First-principles data

LAK run on magnesium sulfide (MgS) (#186), neutral v_Mg defect (site 2 of 4), Mg-rich case, periodic cell with 48 atoms (remark: doubtful: it includes the strain energy of another functional's geometry) finished: E_f = 6.78 eV
PW91 run on PdSeS (#14), neutral v_Pd defect (site 1 of 2), 24-atom simulation cell, with respect to the elemental phases (remark: doubtful: it includes the strain energy of another functional's geometry) finished: E_f = 1.23 eV
MACE-MPA-0 (machine-learned potential) run on 15R-SiC, neutral Si_C defect (site 3 of 5), Si-rich case, periodic cell with 40 atoms finished: E_f = 3.80 eV
DFT (LDA) run on yttrium gallium selenide (YGaSe3) (#156), neutral v_Y defect, 35-atom simulation cell, with respect to the elemental phases (remark: doubtful: it includes the strain energy of another functional's geometry) finished: E_f = 8.01 eV
DFT-PBE run on In4Te3 (R-3m), neutral Te vacancy (site 2 of 2), 28-atom cell, Te-rich (remark: doubtful: it includes the strain energy of another functional's geometry) finished: E_f = 1.38 eV
PET-OMat-S (machine-learned potential) run on L10 NiZn, neutral v_Zn defect, Zn-rich case, periodic cell with 32 atoms finished: E_f = 1.98 eV
r²SCAN+rVV10 run on tungsten molybdenum nitride (W3Mo5N8) (#6), neutral W_Mo defect (site 2 of 5), 32-atom simulation cell, with respect to the elemental phases (remark: doubtful: it includes the strain energy of another functional's geometry) finished: E_f = 0.62 eV
DFT (LDA) run on 2H-SnS2 (#164), neutral Sn_S defect, 27-atom supercell at +1% equibiaxial strain parallel to (0001), Sn-rich growth conditions finished: E_f = 1.38 eV
AM05 run on ruthenium oxide (RuO2) (#136), neutral v_O defect, Ru-rich case, periodic cell with 24 atoms (remark: doubtful: it includes the strain energy of another functional's geometry) finished: E_f = 2.24 eV
DFT-PBE run on gahnite (ZnAl2O4), neutral v_Al defect, 28-atom simulation cell, with respect to the elemental phases finished: E_f = 11.30 eV
PET-OMat-S (machine-learned potential) run on vulcanite CuTe (Pmmn), neutral Cu vacancy, 32-atom cell, Te-rich (remark: doubtful: it includes the strain energy of another functional's geometry) finished: E_f = 0.35 eV
DFT-PBEsol run on rock-salt SrO (#225), neutral v_O defect, Sr-rich case, periodic cell with 32 atoms finished: E_f = 0.91 eV
DFT-PBEsol run on Zn2SeTe (#156), neutral v_Te defect, 36-atom simulation cell, with respect to the elemental phases finished: E_f = 2.60 eV
PBEsol+D3(BJ) run on Mg6S3SeTe2 (Pmm2), neutral Mg vacancy (site 5 of 6), 24-atom cell, from the pure elements (remark: doubtful: it includes the strain energy of another functional's geometry) finished: E_f = 5.57 eV
SevenNet-l3i5 (machine-learned potential) run on H-phase Ti2CS, neutral v_Ti defect, 32-atom simulation cell, with respect to the elemental phases finished: E_f = 4.33 eV
r²SCAN+rVV10 run on hafnium titanium silicide (HfTi7Si8) (#6), neutral v_Ti defect (site 6 of 7), 32-atom simulation cell, with respect to the elemental phases (remark: doubtful: it includes the strain energy of another functional's geometry) finished: E_f = 3.61 eV
PET-OMAD-S (machine-learned potential) run on monoclinic HfO2 (#14), neutral v_O defect (4-fold site), Hf-rich case, periodic cell with 24 atoms finished: E_f = 1.55 eV
DFT-PBEsol run on In3P2As (Imm2), neutral As vacancy, 30-atom cell, from the pure elements finished: E_f = 2.54 eV
DFT-PBEsol run on lithium aluminum selenide (LiAlSe2) (#166), neutral v_Al defect, 28-atom simulation cell, with respect to the elemental phases (remark: doubtful: it includes the strain energy of another functional's geometry) finished: E_f = 4.46 eV
DFT-r2SCAN run on zirconium titanium oxide (ZrTi2O) (#65), neutral v_Ti defect, 32-atom simulation cell, with respect to the elemental phases (remark: doubtful: it includes the strain energy of another functional's geometry) finished: E_f = 2.12 eV
PET-OMat-S (machine-learned potential) run on WC-type TaN, neutral H_i defect, Ta-rich case, periodic cell with 36 atoms finished: E_f = 1.04 eV
DFT-PBEsol run on rhombohedral Sb (#166), neutral N_i defect, -2% biaxial (0001) strain, 32-atom supercell, elemental reference states finished: E_f = 1.75 eV
DFT-PBEsol run on magnesium manganese zinc oxide (Mg3MnZn2O6) (#156), neutral v_Mg defect (site 1 of 3), 36-atom simulation cell, with respect to the elemental phases (remark: not the ground state) finished: E_f = 5.51 eV
BLYP run on C15 ZrW2, neutral v_W defect, W-rich case, periodic cell with 24 atoms (remark: doubtful: it includes the strain energy of another functional's geometry) finished: E_f = 2.94 eV